Calculated properties

orthorhombic CsO [Cmce], (110) slab, 10.6 Å film
functional: MS1
electron affinity χ: 0.61 eV

monoclinic ordered Ga0.4Al0.6As [Cm], (010) slab, 8.0 Å film
functional: vdW-DF3-opt2
electron affinity χ: 4.28 eV

tetragonal ordered Cd0.8Zn0.2Te [I-4], (100) slab, 20.2 Å film
functional: GAM
electron affinity χ: 4.24 eV

monoclinic AsLiSSe [Cm], (010) slab, 13.2 Å film
functional: HSE06
electron affinity χ: 4.45 eV

AsP, atomically thin sheet
functional: r2SCAN
electron affinity χ: 3.96 eV

RbSbO2 [C2/c], (001) surface, 9.3 Å film
functional: r2SCAN+D3(BJ)-ATM
electron affinity χ: 2.03 eV

S4Se2SnW2, atomically thin sheet
functional: PBEsol
remark: doubtful
electron affinity χ: 5.11 eV

Ge2PtS2Te2, neutral point defect V_Ge in a sheet, 35-atom cell
functional: r2SCAN+D3(BJ)-ATM
remark: doubtful
electron affinity χ: 4.82 eV

rhombohedral CrS2 [R3m], atomically thin sheet, 3 layers
functional: LAK
remark: doubtful
electron affinity χ: 5.20 eV

tetragonal BGeNaO4 [I-4], (100) slab, 12.1 Å film
functional: mBEEF
electron affinity χ: 4.22 eV

Ga4BP4Sb, (11-20) film, about 8 Å thick (on the ordered crystal's own axes), with N for the outermost P
functional: HSE06
electron affinity χ: 3.91 eV

orthorhombic BiIn2Te [Cmcm], (001) slab, 12.3 Å film
functional: r2SCAN
electron affinity χ: 4.05 eV